Simulation summary

DD-PBE0 on HSE06 geometries gives the Cl–Mg complex (Cl_O–Mg_Ga) in monoclinic Ga₂O₃ (charge +1, spin 1/2, on the O site with 3 Ga at a mean 1.91 Å and the Ga site with 6 O at a mean 2.00 Å, about C1 symmetry, nucleus: Ga with 6 O at 1.93 to 2.09 Å, 2.09 Å from the atom with the most spin) a quadrupole coupling eQVzz/h of ⁶⁹Ga of 17.8 MHz and a net spin on the atom (in its Voronoi cell) of -0.006 electrons.
r2SCAN on HSE06 geometries gives Be on Ga's site next to Fe on Ga's site in wurtzite GaN (space group P63mc) (charge -1, spin 5/2, about C1 symmetry, nucleus: Ga with 4 N at 1.94 to 1.96 Å, 3.24 Å from the atom with the most spin) a quadrupole coupling eQVzz/h of ⁶⁹Ga of 2.38 MHz and a net spin on the atom (in its Voronoi cell) of 0.010 electrons.